DFT results

We ran DFT-HSE06 on a neutral vacancy on the Ti sublattice (11-fold site) in Ti$_{5}$GaSi$_{2}$ (I4/mcm, #140) (32-atom simulation cell, with respect to the elemental phases) (remark: doubtful: it includes the strain energy of another functional's geometry) and found that its defect formation enthalpy ΔH$_{f}$ is 2.89 eV. When a neutral vacancy on the Ba sublattice (18-fold site) in Ba$_{3}$Au$_{9}$Sn$_{2}$ (C2/m, #12) (28-atom simulation cell, with respect to the elemental phases) is calculated with MACE-MPA-0 (machine-learned potential), the defect formation enthalpy ΔH$_{f}$ is 3.15 eV. We ran DFT (LDA) on a neutral vacancy on the Si sublattice in Mg$_{2}$IrSi$_{2}$ (P4/mbm, #127) (40-atom simulation cell, with respect to the elemental phases) and found that its defect formation enthalpy ΔH$_{f}$ is 2.65 eV. When a neutral vacancy on the S sublattice (next to 3 In and 1 Sn) in MnSnIn$_{4}$S$_{8}$ (R3m, #160) (28-atom simulation cell, with respect to the elemental phases) is calculated with PET-OMat-S (machine-learned potential) (remark: not the ground state), the defect formation enthalpy ΔH$_{f}$ is 1.68 eV.